First-principles data

## melt-quenched amorphous InGaZnO4 (quench rate 3 K/ps), Zn atom (neighbours O at 1.97, 2.01, 2.05 and 2.06 Å; nearest metal Zn at 2.79 Å; 4.61 Å from the defect) at an O vacancy (charge +1; the missing O was bonded to 1 Ga and 3 Zn; nearest metals Ga at 1.9 Å, Zn at 2.1 Å, Zn at 2.8 Å, Zn at 3.1 Å and Ga at 3.3 Å)
r2SCAN results
remark: a learned potential made the glass; it may ionize in a larger cell; this form is never the stable one in HSE06
Ns↑ − Ns↓ in the atom's PAW sphere: 0.003 electrons
p-electron spin moment of the atom within its PAW sphere: 0.002 electrons
d-orbital spin population in the atom's PAW sphere: 0.002 electrons